Calculated properties

Compound & Space group & Case & Functional & Result \\
\hline
cubic titanium(III) nitride & Fm-3m & randomly placed Ta atoms on Ti sites, concentration 6% on the titanium sublattice, 2.9 per 100 sites overall & DFT-PBEsol & smallest nearest-neighbour separation between tantalum atoms 3.01 Å; shortest Ta–Ti distance 2.98 Å; shortest Ta–N distance 2.11 Å; smallest nearest-neighbour separation between titanium atoms 2.94 Å; shortest Ti–N distance 2.07 Å; smallest nearest-neighbour separation between nitrogen atoms 2.95 Å \\
tetragonal copper dialuminide & I4/mcm & randomly placed Ta atoms on Al sites, concentration 18% on the aluminum sublattice, 11.9 per 100 sites overall & DFT-PBEsol & smallest nearest-neighbour separation between tantalum atoms 2.60 Å; shortest Ta–Cu distance 2.56 Å; shortest Ta–Al distance 2.61 Å; smallest nearest-neighbour separation between copper atoms 2.34 Å; shortest Cu–Al distance 2.37 Å; smallest nearest-neighbour separation between aluminum atoms 2.57 Å \\